First-principles data

BaIn<sub>2</sub>SnTe<sub>4</sub> (space group #114) by r²SCAN+rVV10 => bulk modulus B<sub>0</sub> 21 GPa